Calculated properties

Calculations on a Mo(Nb) center in orthorhombic NbVO5 in Pmn2_1, No. 31 (25% Mo) with PBEsol+DMFT yield a largest screened d-shell local moment in the paramagnetic phase of 0.969 Bohr magnetons and a largest instantaneous d-electron local moment of 1.643 Bohr magnetons.
Calculations on an Al(Ga) center in monoclinic SrMnGa2Ge in P2/m, No. 10 (1 in 12) with PBEsol+DMFT (remark: doubtful: the result may owe much to the strain of another method's geometry) yield a largest screened d-shell local moment in the paramagnetic phase of 1.289 Bohr magnetons and a largest instantaneous d-electron local moment of 2.266 Bohr magnetons.
Calculations on Mn3Ga2Al in Cmmm with PBEsol+DMFT yield a largest screened d-shell local moment in the paramagnetic phase of 2.735 Bohr magnetons and a largest instantaneous d-electron local moment of 3.092 Bohr magnetons.
Calculations on trigonal Li2BaMnV2O8 in P-3, No. 147 with PBEsol+DMFT yield a largest screened d-shell local moment in the paramagnetic phase of 4.798 Bohr magnetons and a largest instantaneous d-electron local moment of 4.819 Bohr magnetons.
With PBEsol+DMFT, we obtain for tetragonal Nb4Ir5 in I4/mmm, No. 139 a largest screened d-shell local moment in the paramagnetic phase of 0.086 Bohr magnetons, a largest instantaneous d-electron local moment of 1.710 Bohr magnetons and a mass enhancement m*/m of 1.070.
With PBEsol+DMFT, we obtain for tetragonal MnFe2Ge in I4/mmm, No. 139 a largest screened d-shell local moment in the paramagnetic phase of 2.765 Bohr magnetons and a largest instantaneous d-electron local moment of 3.087 Bohr magnetons.
Calculations on Mo substituting for Si in MgCu2SiS4 in Pmn21 (1 in 4) with PBEsol+DMFT yield a largest screened d-shell local moment in the paramagnetic phase of 1.714 Bohr magnetons and a largest instantaneous d-electron local moment of 2.236 Bohr magnetons.
Calculations on a neutral V(O) center (site 3 of 3) in tetragonal Sr3Mn2O7 in I4/mmm, No. 139 (48-atom cell) with PBEsol+DMFT (remark: not the ground state) yield a largest screened d-shell local moment in the paramagnetic phase of 3.623 Bohr magnetons and a largest instantaneous d-electron local moment of 3.763 Bohr magnetons.